Simulation summary

r²SCAN run on interstitial N at the metastable form of the coincidence interface of Si-terminated NiSi2(111) with N-terminated TiN(111), interfacial solute density of one atom per 0.88 nm², 7:12 surface cells in coincidence at 10.9°, TiN side strained by -2.8% and -2.8% (remark: not checked against measurements; an idealized interface, with no sites tried inside the TiN; the clean interface may be only metastable) finished: interstitial segregation energy from bulk NiSi2 at the lowest-energy segregation site (negative if exothermic) = -1.77 eV